Simulation summary

Compound, Symmetry, System, Method, Remark, Result
SrMg2Sb2, P-3m1, temperature: 300, "Boltzmann equation in PET-OMat, on a structure that the potential relaxed and DFT didn't", -, "direction-averaged lattice thermal conductivity at 300 K from the phonon BTE with a machine-learning interatomic potential 5.35 W/(m·K); κph at 300 K along the most thermally conductive direction, from the BTE using a machine learning potential (MLP) 5.38 W/(m·K); phonon thermal conductivity κph in the direction where it is lowest, from the Boltzmann equation with an ML potential at 300 K 5.29 W/(m·K); lattice thermal conductivity anisotropy ratio κ_max/κ_min at 300 K (BTE, machine-learned potential) 1.02; isotropic average of κl at 300 K in the absence of isotopic disorder (MLFF-based Boltzmann transport calculation) 5.42 W/(m·K); mean relative phonon linewidth at 300 K (BTE, machine-learning potential) 1.22 %"
Sr6In2N, Fm-3m, -, r2SCAN meta-GGA, -, volume per atom 34.5 Å³ per atom
Li2MgSiS4, Pmn21, -, r2SCAN+rVV10, -, modulus of rigidity 19 GPa; Young's modulus of elasticity 50 GPa
Bi2CoFeO6, P4mm, -, r2SCAN meta-GGA, -, volume per atom 13.1 Å³ per atom
ScTi, Pbcm, (100) surface plane, r2SCAN meta-GGA, -, work function Φ 2.90 eV
PrThCo4, R3m, -, r2SCAN meta-GGA, 4f moments left out, magnetic moment per atom 0.00 Bohr magnetons per atom
InI7, P-1, -, r2SCAN+rVV10, -, volume per atom 41.1 Å³ per atom
Sc4Zn, I4/mmm, (103) surface, r2SCAN meta-GGA, -, surface energy γ 1.30 J/m²